{"formula": "tetragonal Mn2RhAuSb2", "sg": "P-4m2", "xc": "BEEF-vdW", "spin polarisation near the Fermi level [%]": 31.85, "maximum local spin moment [μB]": 3.979, "magnetocrystalline anisotropy K per atom (K > 0 for an easy axis) [meV atom⁻¹]": -0.052, "magnetocrystalline anisotropy constant K (K > 0 for an easy axis) [MJ/m³]": -0.394, "m_L (most magnetic element) [μB]": 0.024}